Computed values

compound & symmetry & case & method & remark & Voronoi spin population of the atom [electrons] & net s-electron spin within the atom's projector augmented-wave sphere [electrons] & spin-up minus spin-down p occupation in the atom's PAW sphere [electrons] & d-projected spin magnetization within the atom's PAW sphere [electrons] \\
\hline
diamond cubic Si & Fd-3m & B on Si's site next to interstitial Si, charge 0, spin 1/2, about Cs symmetry, nucleus: Si with 4 Si at 2.34 to 2.35 Å, 3.48 Å from the atom with the most spin, mean of 2 alike & HSE & this charge is never the stable one & 0.034 & 0.003 & 0.008 & 0.002 \\